Computed values

1. CdWF<sub>6</sub> (No. 12): r²SCAN+U+rVV10 shifted to the HSE06 gap b-axis refractive index at 589 nm 1.61, index of refraction at 38° to the a-axis for a wavelength of 589 nm 1.66, refractive index n for 589 nm light polarised at 49° to the c axis 1.71